First-principles data

When the band of the Si-O stretch of OH bonded to Ru and Si (one mode per cell) at the reacting site after the step O-Ru(C5H5)(CO)2* + H2O → O-Ru(OH)(CO)2* + CpH (earlier: RuCpEt(CO)2 binds at O-H and loses Et as C2H6) on α-cristobalite SiO2(101) with 4.9 single silanols per nm² (1.6 nm² cell) is calculated with rev-vdW-DF2 (remark: such values missed their lab check in r2SCAN+rVV10; the product may have lower forms), the harmonic frequency is 800 1/cm.